OH-terminated anatase TiO2(001) (4.7 terminal OH nm⁻²), O atom (bonded to H and P; donating an H bond to O; O-P 1.57 Å) of intact adsorbed BuPO3H2, coverage 0.78 per nm² | r2SCAN on r2SCAN+rVV10 geometries (remark: the real surface's full reconstruction is left out) | Bader charge of O (ground state) -1.46 e | Bader charge of O (with the core hole, counting its charge) -0.88 e | adsorbate's gain of Bader electrons with the core hole (which overstates the charge transfer) 0.18
amorphous oxide of In and Ga in the atomic ratio 1:5, O atom (bonded to 1 In and 2 Ga at 1.81 to 2.10 Å), defect-free, quenched sample 6 | r2SCAN with semicore states (remark: such values missed their lab check; a learned potential made the glass) | quadrupole coupling C_Q of ¹⁷O 5.01 MHz
fluorinated monoclinic HfO2(-111), with 18.3 F per nm², after adding 6.1 HF per nm², one impact of a neutral 50 eV Ar atom, incident along the normal, aimed at a point 0.1 Å from the highest Hf atom, on a line that passes 1.11 Å from F 1.6 Å above the top and 1.72 Å from F 1.2 Å above the top, slab at 0 K, depths below the host's highest atom, negative above it | r2SCAN molecular dynamics (remark: the total energy wasn't well conserved; one trajectory, not a mean) | kinetic energy of the projectile (at 0.8 fs) 50.02 eV | kinetic energy of the projectile (at 5 fs) 49.87 eV | kinetic energy of the projectile (at 9.2 fs) 48.40 eV | kinetic energy of the projectile (at 13.6 fs) 41.06 eV | kinetic energy of the projectile (at 18.5 fs) 29.00 eV | kinetic energy of the projectile (at 25.2 fs) 4.42 eV
Q³ α-cristobalite SiO2(101) surface (4.9 SiOH nm⁻²), band of the bend of OH bonded to Hf and Si (one mode per cell) at the reacting site before the step O-HfCl3* + glycol → O-HfCl2(OCH2CH2OH)* + HCl (earlier: HfCl4 binds at O-H and loses Cl as HCl), 1.6 nm² cell | rev-vdW-DF2 (remark: such values missed their lab check in r2SCAN+rVV10) | harmonic wavenumber 1124 cm-1
bare W(110), C atom (bonded to 3 H and Pt, and to W of the surface) of intact adsorbed Pt(MeCp)Me3, coverage 0.88 per nm² | r2SCAN+rVV10 (remark: partly dissociated, with a bond stretched by over 18%; at best metastable, as a reacted form is lower) | shortest bond length C-H 1.09 Å | longest bond length C-H 1.16 Å | bond length C-Pt 2.10 Å | bond length C-W (to the surface) 2.45 Å | height above the adsorbate-free surface's top heavy atom 2.6 Å
h-boron nitride (space group P63/mmc), (O(N) + B(N)) complex, at the measured lattice, charge 0, spin 1/2, about C1 symmetry, nucleus: B with 3 B at 1.55 to 1.58 Å, part of the defect and with the most spin | DD-PBE0 on HSE06 geometries | isotropic ¹¹B hyperfine coupling a 30.2 MHz | axial ¹¹B hyperfine coupling b (A∥ = a + 2b) 24.4 MHz | quadrupole coupling eQVzz/h of ¹¹B 4.47 MHz | net spin on the atom (in its Voronoi cell) 0.432 electrons
single Co atom adsorbed on the Cu(110) surface at a biaxial tensile strain of 1.5% | r2SCAN+rVV10 (remark: not checked against measurements; the adatom is metastable, as it's lower once it enters or rearranges the surface) | hopping diffusion barrier in the easiest direction 0.345 eV | hopping diffusion barrier in the second easiest direction 1.470 eV | barrier for exchange with a surface atom 0.373 eV
4H-SiC (space group P63mc), vacancy of Si next to interstitial F, 4H polytype, charge -2, Cs symmetry, local vibrational mode: the only one, mainly a stretch of C-F | RPBE at r2SCAN's lattice (remark: may lie within the host's longitudinal optical band) | harmonic wavenumber 935 cm-1